Computed values

Crystal  Symmetry  Method  Result
cubic RhMoF6  Fm-3m  r²SCAN  largest atomic moment 1.96 μB; magnetisation 0.08 T; size of the spin polarisation at Fermi level 100 %
triclinic U5N4F  P-1  r²SCAN  largest atomic moment 1.90 μB; magnetisation 0.00 T; size of the spin polarisation at Fermi level 0.0 %; lead of parallel spins over the best other order -25 meV per magnetic atom
monoclinic Fe(OH)2F  C2  BEEF-vdW  largest atomic moment 3.77 μB; magnetisation 0.00 T; lead of parallel spins over the best other order -262 meV per magnetic atom
orthorhombic Mn4CoIrGa2  Pmn2_1  r²SCAN  largest atomic moment 3.64 μB; magnetisation 0.00 T; size of the spin polarisation at Fermi level 0.0 %; lead of parallel spins over the best other order -133 meV per magnetic atom